Simulation summary

We ran PBEsol on CsIBr2 (cesium dibromoiodate(I)) [P6_3/mmc] and found that its formation energy is -1.1 eV per atom.
We ran PET-OMat-S (machine-learned potential) on Ru7Co3 [P-6m2] and found that its formation energy is 0.1 eV per atom.
When Li2SiSe3 [Cc] is calculated with rVV10 (remark: doubtful: it includes the strain energy of another functional's geometry), the formation energy is -0.9 eV per atom.
We ran PET-OMat-S (machine-learned potential) on Co2Pt2Cu3 [C2/m] and found that its formation energy is 0.0 eV per atom.
We ran PBEsol on ordered Sn0.125Ge0.875 [P-4m2] and found that its formation energy is 0.0 eV per atom.
We ran r²SCAN on Hg7S6Te [R-3m] and found that its formation energy is 0.0 eV per atom.
When MgVN2 [R-3m] (FM state) is calculated with PBEsol, the formation energy is -1.1 eV per atom.
We ran SCAN+rVV10 on KCd2Hg2P3 [R-3m] (remark: doubtful: it includes the strain energy of another functional's geometry) and found that its formation energy is -0.2 eV per atom.
We ran SevenNet-l3i5 (machine-learned potential) on Cs2InF5 [P4/mmm] and found that its formation energy is -2.8 eV per atom.
We ran rev-vdW-DF2 on ordered Hf0.75Ti0.25S2 [R-3m] and found that its formation energy is -1.6 eV per atom.
When Ta2SnS2Se4 [P3m1] is calculated with LDA (remark: doubtful: it includes the strain energy of another functional's geometry), the formation energy is -0.6 eV per atom.
When PtPdLiGa [P4mm] is calculated with vdW-DF2, the formation energy is -0.6 eV per atom.
When Hf4WSe6Te4 [P3m1] is calculated with rev-vdW-DF2, the formation energy is -0.9 eV per atom.
When TiInCl6 [R-3] is calculated with LDA, the formation energy is -1.6 eV per atom.
We ran MACE-MPA-0 (machine-learned potential) on Ti2InTe4 [P2/m] and found that its formation energy is -0.6 eV per atom.
We ran r²SCAN on LiRhSe2 [R-3m] and found that its formation energy is -0.8 eV per atom.
When ZrTiZnGa [I-4m2] is calculated with PET-OMat-S (machine-learned potential), the formation energy is -0.4 eV per atom.
When InNiSb [F-43m] is calculated with RPA@r2SCAN, the formation energy is -0.2 eV per atom.
We ran PBEsol on Ni2CuAuSe8 [C2/m] and found that its formation energy is -0.2 eV per atom.
When ordered Mg0.5Zn0.5Pd [Fm-3m] is calculated with rMS-RPBEl, the formation energy is -0.6 eV per atom.
When FePt2Cd [P4/mmm] is calculated with LDA (remark: doubtful: it includes the strain energy of another functional's geometry), the formation energy is -0.2 eV per atom.
When HfTi2S2Se4 [P3m1] is calculated with LAK (remark: doubtful: it includes the strain energy of another functional's geometry), the formation energy is -1.4 eV per atom.
When HfRuGa2 [Cmcm] is calculated with PBEsol, the formation energy is -0.5 eV per atom.
We ran LDA on PtAu2InBi [P3m1] (remark: doubtful: it includes the strain energy of another functional's geometry) and found that its formation energy is 0.1 eV per atom.